compound, symmetry, case, method, result
CuTl5Se8, No. 111, -, PET-MAD-S 1.6 (machine-learned potential), atomic volume 29.4 Å³/atom
PtNi3Al4, No. 123, -, rSCAN, calculated E_gap 0.00 eV
CrTiCN, Cm, -2.4% biaxial strain in the (001) plane, DFT-PBEsol, cell parameter a 4.940 angstrom; unit cell dimension b 2.919 angstrom; lattice parameter c 5.094 angstrom; crystal density 6.028 g/cm³; avg. NN distance r_NN 2.025 angstrom; d_min(Ti–first shell) 2.058 angstrom
In5AlP6, No. 6, -, PET-OMat-S (machine-learned potential), atomic volume 25.4 Å³/atom
TaWMo2S8, No. 25, -, GFN1-xTB (tight binding), min. optical phonon freq. at Γ (imag. as negative) 20.46 1/cm
Ni2Pt2GeSi3, Pm, +0.8% uniaxial strain along [010], RPBE, atomic volume 14.6 Å³/atom
D024 HfPt3, No. 194, -, vdW-DF-cx, N(E) within ~0.4 eV of E_F 0.202 states/eV per atom
CaV2As2, P-3m1, -, DFT-PBE, cell parameter a 3.944 angstrom; lattice parameter c 7.307 angstrom; crystal density 4.922 g/cm³; avg. NN distance r_NN 2.586 angstrom; d_min(Ca–first shell) 2.966 angstrom; maximum distance from Ca to its first-shell neighbors 2.966 angstrom
3R-LaCuO2, -, (0001) plane strained biaxially by -1.5%, MACE-MPA-0 (machine-learned potential), E(ε) − E(0) 4.395 meV atom⁻¹; mean in-plane normal stress in the tension-positive convention -2.532 GPa
TiSiO4, P2, -3.6% uniaxial strain along [010], PBEsol+U, calculated E_g^dir 3.984 eV
VNb2CN2, No. 5, -, PET-MAD-S 1.6 (machine-learned potential), min. optical phonon freq. at Γ (imag. as negative) 276.5 1/cm
PbHgTe2, P3m1, -, GW (G0W0@PBE), calculated E_gap 0.63 eV